Calculated properties

formula & space group & case & functional & calculated E$_g$ [eV] \\
\hline
Fe1 Sb1 Se1 & P2$_1$/c, #14 & - & HSE & 1.16 \\
As1 Nb4 Ni1(101) slab & P4/mcc, #124 & 5.8 Å thin film & HSE & 0.00 \\
LaZrSi & P4/nmm & (100) surface, 10.6 Å film & r²SCAN & 0.00 \\
Al4 As1 Ga1 P4(010) slab & Cm, #8 & 7.8 Å thin film & GGA-PBEsol & 1.20 \\
Ni1 Ru1 Y2(110) slab & Fm$\bar{3}$m, #225 & 9.5 Å thin film & HSE & 0.00 \\
Al1 Co1 Ti1(010) slab & Cmcm, #63 & 10.4 Å thin film & HSE & 0.00 \\
CaZrO3 & - & (010) film, about 10 Å thick (on the ordered crystal's own axes) & HSE & 2.75 \\
Cu1 O1 Sc3(110) slab & Cmcm, #63 & 6.3 Å thin film & HSE & 0.00 \\
Bi1 In1 N2 Sc4(11$\bar{2}$0) slab & P$\bar{6}$m2, #187 & 4.9 Å thin film & HSE & 0.00 \\
MnFe3 & P63/mmc & - & PBEsol+DMFT & 0.00 \\
Se6 Ti1 V1 Zr1 & Cm, #8 & - & HSE06+D3(BJ) & 0.00 \\
ordered In$_{0.25}$Ga$_{0.75}$Se & Pm$\bar{3}$m, #221 & - & HISS & 0.00 \\